Task: estimate the DFT (r2SCAN) result for an In atom (neighbours O at 2.09, 2.19, 2.20 and 2.34 Å; H at 2.02 Å; nearest metal Ga at 3.07 Å; 2.02 Å from the defect) with the most spin in its sphere at an O vacancy with one H 4.1 Å away (charge 0; as H on metal; the missing O was bonded to 1 In, 1 Ga and 1 Zn; the metals nearest to the vacant site are In at 2.2 Å, Zn at 2.3 Å, In at 2.5 Å, Zn at 2.5 Å and Zn at 3.2 Å) in amorphous InGaZnO4 (cooled at 3 K/ps) (remark: not checked against measurements; a learned potential made the glass; the structure isn't a minimum in HSE06; it may ionize in a larger cell; this method's Ga and In couplings were 30 to 70% too small in two measured radicals; the isotropic part lacks core polarization; this form is never the stable one in HSE06).
Answer: Fermi contact term for ¹¹⁵In 2230 MHz, principal value of A(¹¹⁵In) with the smallest magnitude 2177 MHz, A$_{mid}$(¹¹⁵In) (hyperfine principal value of intermediate magnitude) 2180 MHz and principal hyperfine parameter A$_{ii}$ of ¹¹⁵In (largest in magnitude) 2333 MHz